DFT results

[r2SCAN] LiTcO4 in #2: formation energy = -1.79 eV/atom
[r2SCAN] K8SrCdW4ReO20(AsO4) in #1: formation energy = -2.24 eV/atom
[r²SCAN+U+rVV10] Ni2SnO5 in #15: formation energy = -1.21 eV/atom
[r²SCAN+rVV10] Hf2Si3Bi2 in #59: formation energy = -0.31 eV/atom
[r2SCAN] Fe8SiB15 in #1, without spin polarization: formation energy = -0.08 eV/atom
[r2SCAN] La2YRhO6 in #26: formation energy = -3.05 eV/atom
[r2SCAN] Mn2FeN2 in #139: formation energy = -0.46 eV/atom
[r2SCAN] Ba2RuO6 in Imm2: formation energy = -1.88 eV/atom
[r2SCAN] Sn5C in #164: formation energy = 0.06 eV/atom
[HSEsol] defect chalcopyrite CdGa2Te4: formation energy = -0.46 eV/atom
[r²SCAN+rVV10] HfGeTe3 in #62: formation energy = -0.57 eV/atom
[r2SCAN] Cd2Au2S3 in F222: formation energy = -0.43 eV/atom